Calculated properties

[DFT-r2SCAN] CoCuAl2 (P4/mmm), (110) surface, 10.1 Å film (remark: doubtful): surface energy = 1.68 J/m²
[rSCAN] Cd3ZnSe2Te2 (Cm), (010) surface, 8.9 Å film (remark: doubtful: it includes the strain energy of another functional's geometry): surface energy = 0.27 J/m²
[DFT-PBE] Ga₂Zr₃ (#127), (100)-oriented surface, 10.9 Å thick (remark: doubtful: it includes the strain energy of another functional's geometry): surface energy = 1.97 J/m²
[PET-OMat-S (machine-learned potential)] TaSi2C2Sn (P3m1), (11-20) surface, 7.8 Å film: surface energy = 1.58 J/m²
[DFT-PBEsol] ordered PtGe₀.₅Si₀.₅ (#26), (010)-oriented surface, 6.0 Å thick: surface energy = 1.93 J/m²
[DFT-PBE] HfGeO₄ (#65), (010)-oriented surface, 13.4 Å thick: surface energy = 1.02 J/m²
[DFT-PBEsol] InPd₂As (#31), (100)-oriented surface, 5.3 Å thick (remark: doubtful: it includes the strain energy of another functional's geometry): surface energy = 1.26 J/m²
[DFT-PBE] LiCa4GaAs4 (Cm), (010) surface, 8.5 Å film: surface energy = 0.81 J/m²
[DFT-PBEsol] ScCd3 (P63/mmc), (0001) surface, 7.4 Å film (remark: doubtful: it includes the strain energy of another functional's geometry): surface energy = 1.00 J/m²
[CHGNet 0.3.0+D3(BJ) (machine-learned potential)] AlTaO4 (P2/c), (001) surface, 4.9 Å film: surface energy = 1.28 J/m²
[MACE-MPA-0 (machine-learned potential)] Cd₂MgTe₃ (#156), (11-20)-oriented surface, 4.7 Å thick: surface energy = 0.19 J/m²
[EAM (force field)] Cu₂Pt (#164), (11-20)-oriented surface, 5.4 Å thick: surface energy = 2.31 J/m²